HgZnTe2 in P-4m2, -3% uniaxial strain along [001]
functional: GGA-PBE
cell volume per atom: 32.5 Å³ per atom